Calculated properties

| compound | space group | system | theory | remark | maximum binding energy among the configurations examined (attraction positive) [eV] |
|---|---|---|---|---|---|
| Cu | Fm-3m | interstitial carbon atom paired with a substitutional chlorine atom on the copper site, supercell, N_sites = 108 | RPBE on rescaled r2SCAN geometries | not checked against measurements | 0.183 |